Calculated properties

According to r2SCAN+rVV10, LiCrTe2 (Fd-3m) has a shear modulus of 29 GPa and a Young's modulus of 71 GPa. At the r2SCAN meta-GGA level, monoclinic NaAlTe2 (C2, monoclinic) shows an energy of formation of -0.79 eV/atom. At the r2SCAN+D4 level, cubic arsenic(III) telluride (As2Te3) (Ia-3, cubic) shows a net moment of 0.00 μB/atom. According to r2SCAN meta-GGA, BaSr3Pt5 (Cmc21) has an energy of formation of -0.90 eV/atom. According to r2SCAN+U, by a search for non-collinear orders, trigonal MnHfN2 (P3m1, trigonal) has a net moment with spins free to turn of 0.00 μB per formula unit. According to r2SCAN meta-GGA, K4CdAsP (P21/m) has a shear modulus of 8 GPa and a Young's modulus of 21 GPa. According to r2SCAN meta-GGA, orthorhombic Pd2AuGaO5 (Amm2, orthorhombic) has a volume of 12.9 Å³/atom. At the r2SCAN meta-GGA level, TiTa2V2C4As (P63/mmc) shows an energy of formation of -0.76 eV/atom. According to r2SCAN meta-GGA, orthorhombic TiGa3Si2 (Pmm2, orthorhombic) has a density of 5.09 g/cm³, an energy above competing phases of 31 meV/atom, a cohesive energy of 4.00 eV/atom and a states at Fermi level of 0.26 per eV per atom. According to r2SCAN+rVV10, NiCoMnMo4B7N7Se2S6Cl6 (P-3) has a shear modulus of 32 GPa and a Young's modulus of 81 GPa. According to r2SCAN meta-GGA, triclinic Ag3NiPd6Se8 (P1, triclinic) has a shear modulus of 23 GPa and a Young's modulus of 61 GPa. At the r2SCAN meta-GGA level, CuGaO2 (Pna21) shows a net moment of 0.00 μB/atom. At the r2SCAN+U level, monoclinic CoMnIn2O6 (Pm, monoclinic) (remark: the magnetic order is undecided) shows a largest atomic moment of 3.30 μB, a magnetisation of 0.41 T, a size of the spin polarisation at Fermi level of 97 % and a lead of parallel spins over the best other order of -4 meV per magnetic atom. At the r2SCAN+rVV10 level, monoclinic Ag3Ga2P3 (P2, monoclinic) shows a net moment of 0.00 μB/atom. At the r2SCAN meta-GGA level, rhombohedral GdCu3O3 (R-3c, rhombohedral) shows a volume of 13.3 Å³/atom. According to r2SCAN+rVV10, triclinic CsYSn4S10 (P-1, triclinic) has a shear modulus of 16 GPa and a Young's modulus of 41 GPa.